Computed values

[r2SCAN-D4//ωB97X-D3(BJ)] gaseous SiH3OO, name: silylperoxyl radical (remark: not checked against measurements): vertical ionization energy = 10.26 eV, vertical electron affinity = 1.03 eV, adiabatic electron affinity (the anion is rearranged) = 2.57 eV, anion vertical detachment energy (the anion is rearranged) = 3.53 eV
[RPBE] contact between (111)-oriented fcc Rh and (010)-oriented FeB-type TiSi, stacking from bottom to top, 15:3 coincidence cell, strain ≤ 1.9%, close-packed rows rotated by 8° from one crystal to the next (remark: the same calculation in r2SCAN missed its lab check; an idealized interface; a lower structure may exist): work of adhesion (between the lower Rh and the upper TiSi) = 3.79 J/m²
[transition-state theory on rev-vdW-DF2//r2SCAN+rVV10] AlN(0001), with NH2 on three in four of the top Al atoms and NH3 on the rest, reaction N-H* + Hf(OiPr)4 → N-Hf(OiPr)3* + iPrOH (Hf(OiPr)4 = tetraisopropoxohafnium), 1.00 nm² cell, gas at 10 Pa (remark: this method missed its lab check on sticking probabilities; a lower path may exist; crowded by its periodic images; the polar slab has an unscreened field): log10 of the net rate per site in s⁻¹, ignoring competing reactions (150 °C) = -4.5, log10 of the net rate per site in s⁻¹, ignoring competing reactions (250 °C) = -4.8, log10 of the net rate per site in s⁻¹, ignoring competing reactions (350 °C) = -4.9, log10 of the net rate per site in s⁻¹, ignoring competing reactions (450 °C) = -5.0
[rev-vdW-DF2] BH2Cl on Ru(0001) (remark: this method missed its lab check): adsorption energy (negative if bound) = -2.64 eV, formation energy (against BH3(g), HCl(g) and H2(g)) = -3.59 eV
[ωB97M-V/SMD//B3LYP-D4] the aqueous cleavage of the Si-O bond of Si(CH(CH3)2)(OH)2-OSiH3 (a cluster model of a low-k film or a silane's monolayer) by water (helped by H3PO4), 3 further explicit waters, etchant at 1 mol/L, associative path (remark: this method missed its lab check): Gibbs energy of the reactant complex relative to the separated reactants (25 °C) = 14.0 kJ/mol, Gibbs energy of the first transition state relative to the separated reactants (Si-O forms and H transfer, 25 °C) = 100.3 kJ/mol, Gibbs energy of the intermediate relative to the separated reactants (adduct, 25 °C) = 97.8 kJ/mol, Gibbs energy of the product complex relative to the separated reactants (25 °C) = 49.1 kJ/mol
[rev-vdW-DF2] solid Sn(C4H10Se)2Cl4 (C4H10Se has SMILES CC[Se]CC), molecular crystal, space group P21/c, 2 formula units per primitive cell (remark: this method missed its lab check on differences between like compounds; melting and decomposition are ignored; this method overstates metal-organics' vapor pressures, on average over tenfold; this functional's sublimation energies depend on the pseudopotentials): log10 of the vapor pressure in Pa (25 °C) = -8.7, log10 of the vapor pressure in Pa (175 °C) = 0.5, log10 of the vapor pressure in Pa (225 °C) = 2.3, log10 of the vapor pressure in Pa (275 °C) = 3.7, sublimation temperature at a vapor pressure of 1 Torr = 494 K
[DFT (PBEsol)] single Cu adatom on hydroxylated α-Al2O3(0001), with 15.3 bridging OH per nm², unreacted with the surface (remark: the same calculation in r2SCAN+rVV10 missed its lab check): binding energy against the free atom (positive if bound) = 0.94 eV
[PBEsol + Boltzmann transport with a constant mean free path] CoTa2 (I4/mcm, no. 140), DFT-r2SCAN optimised crystal structure (remark: the same calculation in r2SCAN missed its lab check): ordinary weak-field Hall coefficient at 295 K (negative if electron-like) (field along a) = 1.63 ×10⁻¹⁰ m³/C, ordinary weak-field Hall coefficient at 295 K (negative if electron-like) (field along c) = -1.52 ×10⁻¹⁰ m³/C, ordinary weak-field Hall coefficient at 295 K (negative if electron-like) (averaged over directions) = 0.579 ×10⁻¹⁰ m³/C
[RPBE] θ-TaN (P-6m2, no. 187), Mo replacing Ta (remark: not checked against measurements): relaxation volume = -1.8 Å³, slope of the formation energy with tensile biaxial strain in the (001) plane = 44 meV/%, slope of the formation energy with tensile strain under uniaxial stress along [100] = 16 meV/%
[r2SCAN+rVV10] samarium-doped tetragonal Hf0.5Zr0.5O2 (space group P42/nmc) with Sm on 18.8% of its cation sites and compensating vacancies on 4.69% of its O sites, fully relaxed, single Hf13Zr13Sm6O61 SQS (remark: the tetragonal cell is distorted, and is tetragonal only on average; nearer to cubic than to tetragonal): mean Bader charge of Sm = 2.22 e, mean Bader charge of Hf = 2.72 e, mean Bader charge of Zr = 2.69 e, mean Bader charge of O = -1.37 e
[harmonic transition-state theory on optB88-vdW//rev-vdW-DF2] dissociation step c-CH(SiH3)CHCHCHCH(ad) → c-C5H5(ad) + SiH3(ad) on the Si-terminated (011) face of MnP-structured RhSi (axis convention b < a < c) (remark: the same calculation in rev-vdW-DF2 missed its lab check on barriers; a pose with a barely broken bond is lower; it probably has a faster way to split; only an estimate, as no saddle converged): log10 of the forward rate constant in s⁻¹ (200 °C) = 9.1, log10 of the forward rate constant in s⁻¹ (300 °C) = 9.9, log10 of the forward rate constant in s⁻¹ (400 °C) = 10.5
[CCSD(T)//ωB97X-D3(BJ)] reaction CFCl2(g) + e⁻ → CCl2(g) + F⁻(g) (remark: not checked against measurements): thermochemical threshold energy at 0 K = 0.73 eV